Calculated properties

CuHg2BS4 [I-4] | r²SCAN+rVV10 | enthalpy of formation: -0.32 eV per atom
AgGa5S8 [P-42m] | HSE | enthalpy of formation: -0.74 eV per atom
Ba₄TiN₄ [P1̄, No. 2] | r²SCAN | enthalpy of formation: -1.02 eV per atom
ilmenite-type TiSnO3 [R-3] | r²SCAN+rVV10 | enthalpy of formation: -2.60 eV per atom
Hg2Tl2Te [R-3m] | optB86b-vdW | enthalpy of formation: -0.15 eV per atom
BiIr₂O₆ [P3̄1m, No. 162] | r²SCAN+rVV10 | enthalpy of formation: -0.98 eV per atom
Sm8Pd7TlSb16 [I-4m2] | GGA-PBEsol | enthalpy of formation: -0.82 eV per atom
CaCuSn₃ [I4mm, No. 107] | r²SCAN+rVV10 | enthalpy of formation: -0.26 eV per atom